Computed values

## In4NPAs2 (R3m), +2% uniaxial strain along [1-100], other dimensions held
HSE06 results
theoretical band gap: 0.00 eV

## HgMoO$_4$ (C2/c), (100) in-plane biaxial strain of -1.2%
DD-RSH-CAM results
theoretical E$_g$^dir: 4.715 eV

## Rb$_2$K$_3$LiO$_2$Te (Pmm2)
r2SCAN results
remark: doubtful
static dielectric constant: 7.2

## ordered ScSb$_{0.75}$As$_{0.25}$ (Pm$\bar{3}$m)
LDA results
polycrystalline transverse sound velocity: 2.762 km s⁻¹
Debye temperature from elastic wave velocities: 323.9 K

## Ag$_4$S$_3$O$_3$ (P1), (100) in-plane biaxial strain of -1%
PBEsol results
volume per atom: 16.1 Å³ per atom

## Li$_2$BiAsO$_6$ (C2)
HSE06 results
electron band mass: 0.51 mₑ

## NaMgHgSb (F$\bar{4}$3m)
PET-OMAD-S (machine-learned potential) results
remark: without LO-TO splitting
highest phonon wavenumber at q = 0 (without LO–TO splitting): 180 cm⁻¹

## Ta$_2$WMoC$_4$ (Pmm2)
r2SCAN results
electron-phonon interaction constant lambda: 1.410
electron mean free path (EMFP) at 300 K: 2.417 nm

## Ir$_2$RhCu (I$\bar{4}$m2)
r2SCAN results
resistivity ρ at 300 K: 12.5 μΩ·cm

## Sr2CdBi2 (Cmc21), on the lattice of Sr2MgBi2
r2SCAN results
lowest ω$_{opt}$(Γ) (< 0 if imaginary): 41.33 cm⁻¹

## Zn5SSe4 (R3m)
Stillinger-Weber (force field) results
volume per atom: 22.2 Å³ per atom

## InYAuAg (F-43m)
PET-OMAD-S (machine-learned potential) results
enthalpy of formation: -0.58 eV per atom

## NaCl-type HfC, +1% [110] uniaxial strain
r2SCAN results
ρ: 12.58 g/cm³
average nearest-neighbour interatomic distance: 2.316 Å
smallest first-neighbour distance of hafnium: 2.316 Å
maximum first-shell bond length around hafnium: 2.330 Å
avg. transverse strain ε$_T$: -0.186 %
expt.: unstrained HfC (fcc, Fm-3m): density 12.67 g/cm³

## Hf1 Se2 Te2 V1 (P-6m2), on the lattice of HfMoSe2Te2
HSE06 results
electronic DOS in a window of about ±0.2 eV centered on the Fermi energy: 0.337 states/eV per atom
spin polarisation near the Fermi level: 24.71 %
largest atomic spin magnetic moment: 1.606 μB

## Cd$_2$HgS$_3$ (P6$_3$mc)
PBEsol results
volume per atom: 24.9 Å³ per atom

## Ba2AuTlO4 (P4/mmm)
r2SCAN results
enthalpy of formation: -1.75 eV per atom

## KCuCl$_2$ (R$\bar{3}$m), (0001) in-plane biaxial strain of +1%
r2SCAN results
energy relative to the unstrained structure: 0.212 meV per atom
mean in-plane stress (negative in compression): 0.096 GPa

## ordered InAs$_{0.6}$Sb$_{0.4}$ (I$\bar{4}$m2)
r2SCAN results
remark: without LO-TO splitting
highest phonon wavenumber at q = 0 (without LO–TO splitting): 212 cm⁻¹

## BaCuSn (P$\bar{6}$m2)
SevenNet-0 (machine-learned potential) results
enthalpy of formation: -0.44 eV per atom

## CaAu$_2$GeS$_4$ (I222)
LAK results
theoretical E$_g$^dir: 1.990 eV

## CuNi5B6 (Cm)
PBEsol results
lowest ω$_{opt}$(Γ) (< 0 if imaginary): 156.7 cm⁻¹

## BaAg$_2$Se$_2$ (I4/mmm), in the unit cell of BaAg$_2$S$_2$
DSH results
theoretical band gap: 1.82 eV

## Ca$_2$NI (P6$_3$/mmc), under 1 GPa
PBEsol results
remark: without LO-TO splitting
highest phonon wavenumber at q = 0 (without LO–TO splitting): 470 cm⁻¹

## Mg$_2$Sc$_6$O (Fm$\bar{3}$m)
PET-OMAD-S (machine-learned potential) results
compression modulus: 62 GPa

## Hf$_2$SiP$_3$ (P$\bar{4}$m2)
TM results
electronic DOS in a window of about ±0.2 eV centered on the Fermi energy: 0.258 states/eV per atom

## MgMoN2 (P63/mmc), +1.5% biaxial strain in the (10-10) plane
PET-OMAD-S (machine-learned potential) results
remark: without LO-TO splitting
highest phonon wavenumber at q = 0 (without LO–TO splitting): 768 cm⁻¹

## TiSi$_4$C$_5$ (Imm2)
GFN1-xTB (tight binding) results
remark: doubtful
electron band mass: 4.40 mₑ

## Zr2TaNb5O12 (P1)
SCAN+rVV10 results
remark: doubtful: it includes the strain energy of another functional's geometry
enthalpy of formation: -2.96 eV per atom

## FeIn (P6/mmm)
LAK results
net spin moment: 1.25 μB per atom

## Zr$_5$Co (P4/mmm), in the unit cell of Ti$_5$Co
HSE06 results
electronic DOS in a window of about ±0.2 eV centered on the Fermi energy: 0.626 states/eV per atom

## TiIrGeSi (Cmmm)
SevenNet-l3i5 (machine-learned potential) results
volume per atom: 14.6 Å³ per atom

## RuCu$_2$Ti (F$\bar{4}$3m)
LDA+SOC results
electronic DOS in a window of about ±0.2 eV centered on the Fermi energy: 0.329 states/eV per atom